According to r²SCAN+rVV10, the reaction Te-O + H2O → Te-OH + H-O of one molecule with one Te-O bond in amorphous TeO2 network (pre-reaction complex at a representative 2.13 Å Te–O bond, attacked Te coordinated by 4 O, leaving O by 2 Te at 132° to that bond) (remark: a learned potential made the glass; other bonds change too) has a q_Bader(attacked Te) of 2.36 e, a partial charge (Bader) on the leaving O of -1.17 e, a Bader effective charge of the O atom originating from the molecule of -1.31 e and a Bader effective charge of the H atom that undergoes transfer of 0.66 e.